Computed values

r²SCAN molecular dynamics gives one impact of a neutral 50 eV Ar atom on amorphous Al2O3 with fluorine, reconstructed (normal incidence at 0 K, aimed 0.1 Å off the highest Al, the path missing an F 1.3 Å above the top by 0.84 Å and a top-level Al by 0.10 Å, z measured downward from the host's highest atom, negative above it) (remark: one trajectory, not a mean; a learned potential made the glass) a kinetic energy of the slab (at 36.5 fs) of 34.22 eV, a kinetic energy of the slab (at 51.8 fs) of 26.75 eV, a kinetic energy of the slab (at 70.7 fs) of 21.69 eV, a kinetic energy of the slab (at 116 fs) of 20.16 eV, a kinetic energy of the slab (at 138 fs) of 17.19 eV and a kinetic energy of the slab (at 178.2 fs) of 16.10 eV.
HSE06 on r²SCAN geometries gives an O atom (bonded to 1 Ga and 2 Zn at 1.80 to 1.96 Å) (the lower in coupling of 2 such) in gallium zinc oxide (amorphous, 1 Ga per 1 Zn) (undefected host, quenched structure no. 7) (remark: such values missed their lab check; a learned potential made the glass; the sign means little, as η is near 1) a quadrupole coupling C_Q of ¹⁷O of 4.37 MHz.
r²SCAN+rVV10 predicts that the band of the rock of CH3 bonded to Si (mixed with the antisymmetric Si-C stretch of CH3 bonded to Si; the 3rd highest in wavenumber of 3 such; 2 modes per cell) at the reacting site before the step O-SiMe3* + SiCl4 → O-SiCl3* + SiMe3Cl (earlier: SiMe3(NMe2) binds at O-H and loses NMe2 as HNMe2) on alpha-cristobalite SiO2 (101) surface carrying 4.9 × 10¹⁴ single silanols/cm² (1.6 nm² supercell) (remark: such values missed their lab check in r2SCAN+rVV10; less sure, as it couples to atoms that were held) has a harmonic wavenumber of the band's lowest mode of 665 cm-1 and a harmonic wavenumber of the band's highest mode of 694 cm-1.
rev-vdW-DF2 predicts that an ordered monolayer of the alkyne C8H6 (R-C≡CH → RCC* + ½ H2, R = phenyl) on pristine Ag(111) (packing density 4.63 molecules/nm², 2 per supercell) (remark: not checked against measurements) has a reaction energy per molecule (from the uncoated surface and the gas, negative if favourable) of -0.46 eV, a reaction energy per area (from the uncoated surface and the gas, negative if favourable) of -2.1 eV/nm² and a work function of the uncoated surface of 4.78 eV.
vdW-DF2 gives WCl5 adsorbed on the clean Pd(111) surface (molecular adsorption, coverage 0.95 nm⁻²) (remark: the same calculation in r2SCAN+rVV10 missed its lab check; the program warned about an electronic state) an adsorption energy (negative if bound) of -1.74 eV.
r²SCAN predicts that the Os interstitial (Os_i) in Ta2C in P-3m1, trigonal has a Bader charge of Os of -2.04 e, a magnetic moment of Os of 0 μB, a relaxation volume of 23.6 Å³, a shortest Os-Ta distance of 2.42 Å and a shortest Os-C distance of 2.52 Å.
TASK on r²SCAN geometries gives Nb-substituted cubic SrTiO3 (Pm-3m) ([Nb] = 1.0×10²¹ cm⁻³, 6.25% of Ti sites) (periodic charge-neutral doping, pristine r2SCAN lattice constants, SOC not included) (remark: not checked against measurements; forms that distort the whole host were lower) a mean energy of the Nb d level in the conduction band (above the valence band edge) of 5.25 eV, a bottom of the Nb d level in the conduction band (above the valence band edge) of 5.23 eV, a top of the Nb d level in the conduction band (above the valence band edge) of 5.30 eV, a filling of the Nb d level in the conduction band of 0.0 % and a share on Nb of the Nb d level in the conduction band of 33 %.
r²SCAN predicts that an O atom (bonded to 1 In, 1 Ga and 2 Zn; 3.93 Å from the defect) at interstitial H (charge -1; as a hydroxyl; nearest metals Zn at 2.5 Å, Zn at 2.6 Å, In at 2.7 Å, In at 2.8 Å and In at 3.1 Å) in amorphous InGaZnO_x (In/Ga/Zn molar ratio 1/3/6) (remark: not checked against measurements; a learned potential made the glass; metals trap two of the electrons, and in HSE06 such forms are almost never as stable as charge +1; without the cell's charged background, about 0.2 eV higher per unit of positive charge; with the core hole its sign may differ) has an initial-state O 1s binding-energy shift (relative to its element's mean in the defect-free film) of 0.39 eV and an initial-state O 1s binding-energy shift (relative to the same atom without the defect) of 0.23 eV.
r²SCAN gives an O atom (bonded to 4 In; 3.06 Å from the defect) at an O vacancy holding one H (charge +1; as H on metal; the missing O was bonded to 4 In; nearest metals In at 2.0 Å, In at 2.1 Å, In at 2.2 Å, In at 2.9 Å and In at 3.5 Å) in In2O3 in the amorphous state (remark: such values missed their lab check; a learned potential made the glass) a quadrupole coupling C_Q of ¹⁷O of 1.81 MHz and a field-gradient asymmetry η of 0.48.
LDA gives a bilayer of GaSe-type GaInS2 (S-In-Ga-S from the bottom) on SnSe2 in AbC BccB stacking (sites lettered from the bottom, anions in capitals, strained to a common lattice) (remark: not checked against measurements) an energy relative to AbC AbbA stacking of 5.55 meV per unit cell, an interlayer spacing between the facing atomic planes of 2.910 Å, an electrostatic potential step (vacuum above minus below) of 306.5 mV, an interlayer shear mode of rigid layers of 15.3 cm-1 and an interlayer breathing mode of rigid layers of 29.1 cm-1.
GGA-PBEsol gives the O interstitial at the asymmetric Σ75 (3 -4 0)/(2 -11 10) GB (θ = 52.2°) in CsCl-structured NiAl (position 45 in the MLIP stability order of 141 sites (most stable = 1), coverage of 0.81 solute atoms per nm²) (remark: not checked against measurements; counted from an added atom in the bulk, though it's lower there on a host's site) a segregation energy from an interstitial site in bulk NiAl (negative if bound) of -0.86 eV.
HSE06 on r²SCAN+rVV10 geometries gives α-In2Se3-structured bilayer In2S3 with cation coordination 6-4-4-6 and site sequence AcBbA BcCaB from bottom to top (compressive normal stress of 2 GPa across the layers, letters run bottom to top, capital letters denote anions) (remark: not checked against measurements; a layer's own planes slip at some shifts, so it may keep its form only by symmetry) a computed band gap of 1.85 eV.
r²SCAN gives an O atom (bonded to 3 Ga; 3.62 Å from the defect) at interstitial H (charge -1; as a hydroxyl; nearest metals Ga at 2.5 Å, Ga at 2.5 Å, Ga at 2.5 Å, Zn at 2.6 Å and Ga at 3.2 Å) in gallium zinc oxide (amorphous, 5 Ga per 1 Zn) (remark: not checked against measurements; a learned potential made the glass; metals trap two of the electrons; without the cell's charged background, about 0.2 eV higher per unit of positive charge; with the core hole its sign may differ) an initial-state O 1s binding-energy shift (relative to its element's mean in the defect-free film) of 0.63 eV and an initial-state O 1s binding-energy shift (relative to the same atom without the defect) of -0.40 eV.
LAK on r²SCAN geometries predicts that Zr-substituted GaN (P63mc, Ga-site dopant fraction 1.39%, dopant density 6.1×10²⁰ cm⁻³) (periodic charge-neutral doping, pristine r2SCAN lattice constants, SOC not included) (remark: the same calculation in HSE06 missed its lab check) has a Fermi level above the valence band edge of 3.647 eV, a rise of the absorption edge of 1.069 eV, an optical effective mass of the electrons of 0.381 m_e and a unscreened plasma energy of 1.49 eV.
r²SCAN-D4//ωB97X-D3(BJ) gives the gas-phase ion-pair formation e⁻ + SbMe2(NEtMe) → SbMe2⁻ + NEtMe⁺ (rearranged) + e⁻ (remark: not checked against measurements) a thermochemical threshold energy at 0 K of 6.56 eV.
RPBE gives AlV2C in P63/mmc, hexagonal (MAX phase, shear on the (0001) plane in the [2-1-10] direction, all other stress components relaxed) (remark: not checked against measurements) an engineering shear strain at the peak stress of 14 %.